Calculated properties

Formula & Symmetry & System & Theory & Remark & Result & experiment \\
\hline
delafossite YCuO2 & R-3m & Ti substituting for Y, 1 in 7 & PBEsol+U & doubtful & calculated largest eigenvalue gap in the neighborhood of the Fermi level 1.784 eV & undoped YCuO2 (phase not stated): optical gap 3.5 eV \\
CsLiSeO4 & F-43m, no. 216 & neutral missing Se atom, cell size N_atoms = 56 & r2SCAN & doubtful: the cell's symmetry or starting geometry may have kept it from a lower structure & net spin magnetization integrated over the cell 6 μ_B; maximum atom-resolved spin moment 1.417 μ_B & - \\
Rb2GeAs2 & Ibam, no. 72 & neutral missing As atom, cell size N_atoms = 30 & DD-r2SCANH & - & calculated largest eigenvalue gap in the neighborhood of the Fermi level 1.270 eV; calculated energy separation between the highest filled and lowest empty states 1.270 eV; net spin magnetization integrated over the cell 1 μ_B; maximum atom-resolved spin moment 0.176 μ_B & - \\
LaNiGe3 & I4mm, no. 107 & substitutional Al impurity at the Ge site (5-fold site), 1 out of 15 & r2SCAN+SOC & - & N(E) within ~0.4 eV of E_F 0.285 states/eV per atom & - \\
paramontroseite vanadium dioxide & - & substitutional P impurity at the vanadium site, 1 out of 8 & PBEsol & - & N(E) within ~0.4 eV of E_F 0.473 states/eV per atom; spin polarisation of the electronic states near the Fermi level 88.74 %; net spin magnetization integrated over the cell 8 μ_B; maximum atom-resolved spin moment 1.056 μ_B & - \\
V2MoSi & P4_2/mmc, no. 131 & - & PBEsol & - & N(E) within ~0.4 eV of E_F 0.811 states/eV per atom; modulus of rigidity (Hill average) 126.9 GPa; isotropic Young's modulus in the Voigt–Reuss–Hill (VRH) scheme 321.6 GPa; second-order elastic constant C11 418.0 GPa; second-order elastic constant C12 138.3 GPa; second-order elastic constant C13 132.0 GPa & - \\
chalcopyrite cadmium tin arsenide & - & substitutional Zr impurity at the Sn site, 1 out of 8 & N12 & doubtful: it includes the strain energy of another functional's geometry & substitution energy -0.18 eV & - \\
Ca3CrN3 & Cmcm, no. 63 & neutral missing Ca atom (site 1 of 2), cell size N_atoms = 28 & r2SCAN+rVV10 & - & N(E) within ~0.4 eV of E_F 0.185 states/eV per atom; spin polarisation of the electronic states near the Fermi level 48.74 %; net spin magnetization integrated over the cell 1.996 μ_B & - \\
In2AlNP2 & Imm2 & (100) surface, 9.4 Å film & LAK & - & IP 5.30 eV & - \\
Mg2PtPd3(100) & Cmmm, no. 65 & t_film = 8.0 Å & PBEsol & - & N(E) within ~0.2 eV of E_F 0.600 states/eV per atom & - \\
WVS4 & P-3m1 & As substituting for S (site 1 of 4), 1 in 24 & rVV10 & - & length of lattice vector a 3.218 Å; c 24.50 Å; average distance from the dopant site to its 3 nearest neighbors 2.550 Å; lattice volume change on a per-atom basis 0.379 % & - \\
Sc5Sn3 & P6_3/mcm, no. 193 & - & HSE06 & - & N(E) within ~0.4 eV of E_F 0.485 states/eV per atom & - \\